Computed values

crystal & symmetry & theory & result \\
\hline
rhombohedral K$_2$Li$_6$CeO$_6$ & R$\bar{3}$ & r2SCAN & weighted surface energy of the Wulff shape 0.59 J m⁻²; relative area of the most exposed facet family in the Wulff construction 63 %; flatness of the equilibrium crystal shape 1; equilibrium crystal shape (ECS) elongation 1.31; E$_f$ of a 5 nm nanoparticle -2.100 eV per atom \\
triclinic Hf$_6$O$_{11}$(CO$_3$) & P$\bar{1}$ & r2SCAN & weighted surface energy of the Wulff shape 0.76 J m⁻²; relative area of the most exposed facet family in the Wulff construction 61 %; flatness of the equilibrium crystal shape 2.93; equilibrium crystal shape (ECS) elongation 1.17; Wulff crystal sphericity 0.70; E$_f$ of a 5 nm nanoparticle -3.314 eV per atom \\
zeta-V$_2$O$_5$ & C2/m & r2SCAN & weighted surface energy of the Wulff shape 0.30 J m⁻²; relative area of the most exposed facet family in the Wulff construction 53 %; flatness of the equilibrium crystal shape 2.76; equilibrium crystal shape (ECS) elongation 1.03; E$_f$ of a 5 nm nanoparticle -2.405 eV per atom \\
tetragonal RbLiMn$_2$As$_2$ & P4/nmm & r2SCAN & weighted surface energy of the Wulff shape 0.18 J m⁻²; relative area of the most exposed facet family in the Wulff construction 82 %; flatness of the equilibrium crystal shape 8.16; equilibrium crystal shape (ECS) elongation 1; Wulff crystal sphericity 0.48 \\
Ag2GeO3 & Pbcm & r2SCAN & weighted surface energy of the Wulff shape 0.48 J m⁻²; relative area of the most exposed facet family in the Wulff construction 61 %; flatness of the equilibrium crystal shape 2.87; equilibrium crystal shape (ECS) elongation 1.04; Wulff crystal sphericity 0.73; E$_f$ of a 5 nm nanoparticle -0.886 eV per atom \\
rhombohedral TiVC$_2$ & R$\bar{3}$m & r2SCAN & weighted surface energy of the Wulff shape 1.52 J m⁻²; relative area of the most exposed facet family in the Wulff construction 100 %; flatness of the equilibrium crystal shape 1; equilibrium crystal shape (ECS) elongation 1; Wulff crystal sphericity 0.81; E$_f$ of a 5 nm nanoparticle -0.635 eV per atom \\
Gd2Ti2O5S2 & I4/mmm & r2SCAN & weighted surface energy of the Wulff shape 0.63 J m⁻²; relative area of the most exposed facet family in the Wulff construction 61 %; flatness of the equilibrium crystal shape 2.9; equilibrium crystal shape (ECS) elongation 1; Wulff crystal sphericity 0.74; E$_f$ of a 5 nm nanoparticle -3.073 eV per atom \\
monoclinic Y$_9$CN$_5$F$_6$ & Cm & r2SCAN & weighted surface energy of the Wulff shape 0.52 J m⁻²; relative area of the most exposed facet family in the Wulff construction 69 %; flatness of the equilibrium crystal shape 4.94; equilibrium crystal shape (ECS) elongation 1; Wulff crystal sphericity 0.61; E$_f$ of a 5 nm nanoparticle -2.617 eV per atom \\
tetragonal LaTiN$_2$ & P4/nmm & r2SCAN & weighted surface energy of the Wulff shape 1.30 J m⁻²; relative area of the most exposed facet family in the Wulff construction 29 %; flatness of the equilibrium crystal shape 1.12; equilibrium crystal shape (ECS) elongation 1; Wulff crystal sphericity 0.96; E$_f$ of a 5 nm nanoparticle -1.534 eV per atom \\
Sc5Pt26Bi10 & I4 & r2SCAN & weighted surface energy of the Wulff shape 0.46 J m⁻²; relative area of the most exposed facet family in the Wulff construction 77 %; flatness of the equilibrium crystal shape 6.48; equilibrium crystal shape (ECS) elongation 1; Wulff crystal sphericity 0.55; E$_f$ of a 5 nm nanoparticle -0.547 eV per atom \\
cubic Li$_3$GaN$_2$ & Ia$\bar{3}$ & r2SCAN & weighted surface energy of the Wulff shape 0.95 J m⁻²; flatness of the equilibrium crystal shape 1; equilibrium crystal shape (ECS) elongation 1; E$_f$ of a 5 nm nanoparticle -0.580 eV per atom \\
tetragonal BaCu$_2$O$_4$ & P4/mbm & r²SCAN+U & weighted surface energy of the Wulff shape 0.51 J m⁻²; relative area of the most exposed facet family in the Wulff construction 78 %; flatness of the equilibrium crystal shape 1; equilibrium crystal shape (ECS) elongation 2.71; Wulff crystal sphericity 0.77; E$_f$ of a 5 nm nanoparticle -1.278 eV per atom \\